First-principles data

| Formula | Symmetry | Case | Method | Remark | Result |
|---|---|---|---|---|---|
| tetragonal Ge1 Si2(110) surface | I4₁/amd | 5.5 Å film, hydrogen-capped | HSE06 | doubtful: the cells may differ in a second way, such as a distortion that only some of them made, so their differences needn't come from the stated change | electron affinity 3.09 eV |
| MnGa3 | P42/mnm | - | MACE-MPA-0 (machine-learned potential) | - | incompressibility 85 GPa |
| trigonal Al2 C2 Nb3 W1 | P3m1 | B-on-C substitution (B_{C}) (next to 6 Nb), 1 in 8 | r2SCAN | - | a 3.094 Å; c lattice constant 13.78 Å; average distance from the dopant site to its 6 nearest neighbors 2.207 Å; volumetric strain based on volume per atom 0.553 % |
| orthorhombic Mo3 V3 W2(100) surface | Immm | 7.7 Å film | PBEsol | - | surface formation energy 3.65 J/m2 |
| orthorhombic Cd1 S1 Te3 Zn3 | Pmm2 | neutral S on the Te site (S_{Te}) (next to 1 Cd and 3 Zn), 32-atom cell, from the pure elements | r2SCAN+SOC | doubtful: it includes the strain energy of another functional's geometry | ΔEf -0.63 eV |
| Ni5SnGe | P4/mmm | - | HISS | - | electronic density of states near the Fermi level (within about 0.4 eV) 0.173 states/eV per atom |
| tetragonal Al4 Au1 Sc5 | P4/mmm | - | PET-OMAD-S (machine-learned potential) | - | V/N 18.8 Å³ per atom |
| monoclinic Fe7 Ni3(100) surface | C2/m | 6.3 Å film | r2SCAN | - | electronic density of states near the Fermi level (within about 0.2 eV) 0.965 states/eV per atom; largest single-site spin moment (m_max) 3.121 μB |
| orthorhombic Cu2 Fe1 Pt3 | Cmmm | - | EAM (force field) | - | V/N 12.8 Å³ per atom |
| triclinic Au9 La1 Zn3 | P1̄ | - | SOGGA | - | electronic density of states near the Fermi level (within about 0.4 eV) 0.352 states/eV per atom |
| L10 NiPt | - | Ge-on-Pt substitution (Ge_{Pt}), 1 in 16 | mBEEF | doubtful: it includes the strain energy of another functional's geometry | substitutional energy -1.71 eV |
| trigonal Al1 In1 La1 | P31m | neutral In vacancy (V_{In}), 27-atom cell, from the pure elements | r2SCAN+SOC | doubtful: it includes the strain energy of another functional's geometry | ΔEf 1.91 eV |
| orthorhombic Ag4 S1 Sr2 Te3 | Amm2 | - | r2SCAN | - | V/N 26.7 Å³ per atom |
| monoclinic Mo1 N4 Ta2 W1 | P2/m | neutral Ta vacancy (V_{Ta}) (site 2 of 2), 32-atom cell, from the pure elements | LDA | doubtful: it includes the strain energy of another functional's geometry | ΔEf 3.00 eV |
| rhombohedral C4 N3 O1 Ti8 | R3̄m | neutral Ti vacancy (V_{Ti}) (next to 3 C, 2 N and 1 O), 32-atom cell, from the pure elements | HSE06 | doubtful: it includes the strain energy of another functional's geometry | ΔEf 5.15 eV |
| tetragonal Ca2 N1 Pd1 Rh1 | P4/mmm | neutral Ca on the Pd site (Ca_{Pd}), 40-atom cell, from the pure elements | PET-OMat-S (machine-learned potential) | - | ΔEf 0.66 eV |